Simulation summary

Calculations on CaY2Se4 (space group Fd-3m) with DFT (LDA) (remark: doubtful: it includes the strain energy of another functional's geometry) yield an E_f of -1.88 eV atom⁻¹.